DFT results

1. clean Si(001)-(2×1) under +1.5% biaxial strain, reaction Sb (second layer) + Si (top layer) → Sb (top layer) + Si (second layer) (direct exchange between the top two layers; the two bonded atoms swap places directly, with no adatom or vacancy to help), in-plane supercell area 2.44 nm²: rev-vdW-DF2//r2SCAN+rVV10 (remark: not checked against measurements; a bare dimer is flat rather than buckled in some state; on this stretched face a flat dimer may be lower) reaction energy -0.85 eV
2. Mo(CH2CHCH2)Cp(CO)2 adsorbed on Mo(110) precovered with 1.7 (Cp) per nm², slab cell with a surface area of 1.75 nm²: rev-vdW-DF2 (remark: an adsorbed state may be short-lived) shortest bond from adsorbate Mo to surface Mo 2.65 Å, shortest bond from adsorbate C to surface Mo 2.10 Å, shortest bond from adsorbate H to surface Mo 2.07 Å, shortest bond from adsorbate O to surface Mo 2.08 Å, C-H bond length within the adsorbate 1.16 Å, longest Mo-C bond length within the adsorbate 2.60 Å